Computed values

| crystal | space group | case | method | result |
|---|---|---|---|---|
| C1 Mo1 W1(11-20) | P3m1 | 4.6 Å film | GGA-PBEsol | density of states within about 0.2 eV of the Fermi energy 0.932 states/eV per atom |
| Se4 Tl3 V1 | I-43m | As_{Se}, 1 in 16 | GGA-PBEsol | substitutional energy 2.05 eV |